Simulation summary

At the Stillinger-Weber (force field) level, ordered Hg₀.₅Zn₀.₅Se (P6₃mc) shows an elastic tensor component C44 of 17.46 GPa, a ν_H of 0.331, a polycrystalline P-wave velocity of 3.572 km s⁻¹, a v_t (polycrystal) of 1.795 km s⁻¹ and a Debye temperature from elastic constants of 204.3 K. At the PET-OMAD-S (machine-learned potential) level, ordered Mg₀.₂₅Hg₀.₇₅S (R3m) shows an elastic tensor component C44 of 12.98 GPa, a ν_H of 0.384, a polycrystalline P-wave velocity of 3.479 km s⁻¹, a v_t (polycrystal) of 1.509 km s⁻¹ and a Debye temperature from elastic constants of 174.5 K. According to SevenNet-l3i5 (machine-learned potential), RhPdP (P4/nmm) (on the lattice of RhPdAs) has an elastic tensor component C44 of 9.60 GPa and a ν_H of 0.403. At the SOGGA11 level, strontium ruthenium sulfide (SrRu₂S₆) (P-31m) shows an elastic tensor component C44 of 59.88 GPa, a ν_H of 0.279, a polycrystalline P-wave velocity of 5.709 km s⁻¹, a v_t (polycrystal) of 3.163 km s⁻¹ and a Debye temperature from elastic constants of 396.1 K.